Computed values

| crystal | case | theory | remark | result |
|---|---|---|---|---|
| clean copper (111) surface | reaction RuO4 → RuO4* (between the inhibitors) at a full inhibitor layer of thiophene (bound by thiophene → C4H3S* + ½ H2; 4.7 per nm²), surface cell area 1.48 nm², p = 10 Pa | transition-state theory on rev-vdW-DF2//r2SCAN+rVV10 | not checked against measurements; from a constrained structure, not a true saddle; the adsorbed precursor is ionized, so this holds only at about one per cell; the inhibitors move aside, over an unknown barrier; the top may be a constrained point on the way into the layer; with estimated vibrations | Arrhenius activation energy of the reaction from the adsorbed state (250 °C) 0.55 eV; log10 of the rate constant of the reaction from the adsorbed state in s⁻¹ (250 °C) 6.5 |
| a-SiO2 (4.1 OH nm⁻²) bearing O-Ru(cymene)(chd·H)* from O-H* + Ru(cymene)(chd) → O-Ru(cymene)(chd·H)* | reaction Ru(cymene)(chd·H)* + H2 → RuH(cymene)(chd·H)* + H* (with that H on an atom that held the fragment), surface cell area 1.45 nm², p = 10 Pa | transition-state theory on ωB97M-V//r2SCAN+rVV10 | not checked against measurements; a lower path may exist; one patch of a glass that a learned potential made; the precursor's own reaction is doubtful; the slab has a lower form | Arrhenius activation energy of the reaction from the adsorbed state (250 °C) 1.20 eV; log10 of the rate constant of the reaction from the adsorbed state in s⁻¹ (250 °C) -1.7; log10 of the forward rate per site in s⁻¹, ignoring the reverse reaction (250 °C) -7.7 |
| m-HfO2(-111) with surface chlorine in both bridging (6.9 nm⁻²) and terminal (2.3 nm⁻²) positions | reaction Cl* + MoO2Cl2 → MoO2Cl3* (bound by one of its O in the place of that Cl), surface cell area 1.31 nm², p = 10 Pa | transition-state theory on ωB97M-V//r2SCAN+rVV10 | r2SCAN+rVV10 missed its lab check on sticking probabilities; includes the strain of a crowded layer | Arrhenius activation energy of the reaction from the adsorbed state (250 °C) 0.65 eV; log10 of the rate constant of the reaction from the adsorbed state in s⁻¹ (250 °C) 5.2; log10 of the reverse rate constant in s⁻¹ (250 °C) 7.9; log10 of the forward rate per site in s⁻¹, ignoring the reverse reaction (250 °C) -3.2 |
| bare W(110) | reaction MoO2Br2 → MoO2Br* + Br* at a full inhibitor layer of (dimethylamino)trimethylsilane (bound by SiMe3(NMe2) → SiC5H14N* + ½ H2; 2.0 per nm²), 1.48 nm² cell, gas at 10 Pa | transition-state theory on rev-vdW-DF2//r2SCAN+rVV10 | not checked against measurements; a higher saddle may lie on the way; with estimated vibrations | Arrhenius activation energy of the reaction from the adsorbed state (400 °C) 0.44 eV; log10 of the rate constant of the reaction from the adsorbed state in s⁻¹ (400 °C) 9.9; log10 of the reverse rate constant in s⁻¹ (400 °C) 11.7; log10 of the forward rate per site in s⁻¹, ignoring the reverse reaction (400 °C) 4.1 |
| clean (100) surface of TiN | reaction W(CO)6 → W(CO)5* + CO* at a full inhibitor layer of aniline (bound by aniline → C6H6N* + ½ H2; 4.5 per nm²), surface cell area 1.78 nm², p = 10 Pa | transition-state theory on rev-vdW-DF2//r2SCAN+rVV10 | not checked against measurements; an unconfirmed saddle; its electronic state is in doubt; with estimated vibrations | Arrhenius activation energy of the reaction from the adsorbed state (250 °C) 2.35 eV; log10 of the rate constant of the reaction from the adsorbed state in s⁻¹ (250 °C) -11.9; log10 of the forward rate per site in s⁻¹, ignoring the reverse reaction (250 °C) -23.1 |